Calculated properties

At the r2SCAN-L level, orthorhombic Pt3Cu5 (space group Cmmm, #65) (remark: doubtful) shows a density of states N(E) averaged over approximately EF ± 0.2 eV of 0.543 states/eV per atom.